Calculated properties

* SrGaAlSe4 [P4/nbm], holes: HSE06 with spin–orbit coupling highest power factor over relaxation time (300 K) 15 ×10¹⁰ W/(m K² s), highest power factor over relaxation time (600 K) 30 ×10¹⁰ W/(m K² s), highest power factor over relaxation time (900 K) 41 ×10¹⁰ W/(m K² s)
* RhSn2 intermetallic [I4/mcm], evaluated at temperature T = 600 K: r2SCAN meta-GGA frequency below which heat is carried in 100 nm grains (50%) 61 cm-1, frequency below which heat is carried in 100 nm grains (90%) 135 cm-1
* sodium platinum boride (NaPt3B) [P6/mmm]: PBEsol with spin–orbit coupling highest phonon energy 78 meV
* mercuric molybdate (HgMoO4) [C2/c], evaluated at temperature T = 300 K: r2SCAN meta-GGA median free path (heat carriers) 19 nm, median speed (heat carriers) 2.0 km/s, median lifetime (heat carriers) 11 ps
* Mg(H2PO4)2·2H2O [P2_1/c], n-type conduction: r2SCAN with spin–orbit coupling Seebeck coefficient at 300 K (doping 1e+18 per cm³) -404 μV/K, Seebeck coefficient at 300 K (doping 1e+19 per cm³) -213 μV/K, Seebeck coefficient at 300 K (doping 1e+20 per cm³) -68 μV/K
* Hf2(PO4)2(SO4) [Cc]: r2SCAN meta-GGA mean longitudinal polar phonon 74 meV
* rubidium neodymium sulfide (RbNdS2) [R-3m]: r2SCAN+rVV10 and r2SCAN mean longitudinal polar phonon 34 meV
* nickel titanium fluoride (NiTiF6) [R-3]: r2SCAN+U rms displacement along one axis at 0 K (Ni) 0.041 Å, rms displacement along one axis at 0 K (Ti) 0.039 Å, rms displacement along one axis at 0 K (F) 0.064 Å
* AlGeSe3 [P-31m]: r2SCAN+rVV10 vibrational free energy (50 K) 33 meV/atom, vibrational free energy (100 K) 29 meV/atom, vibrational free energy (200 K) 11 meV/atom, vibrational free energy (298 K) -18 meV/atom, vibrational free energy (600 K) -150 meV/atom, vibrational free energy (1000 K) -384 meV/atom
* SrZrO3 [Cmcm]: r2SCAN meta-GGA (remark: has imaginary modes) most imaginary phonon frequency -82 cm-1, highest phonon frequency 800 cm-1
* yttrium aluminum silicide (Y2AlSi2) [Immm]: r2SCAN meta-GGA root mean square Fermi speed 0.51 ×10⁶ m/s, coupling weighted logarithmic mean phonon energy 24 meV, coupling weighted root mean square phonon energy 28 meV, lambda times mean square phonon energy 300 meV², phonon energy below which half of lambda lies 23 meV, highest phonon energy 48 meV
* MgGeTeO6 [P-31c]: r2SCAN meta-GGA volume 10.8 Å³ per atom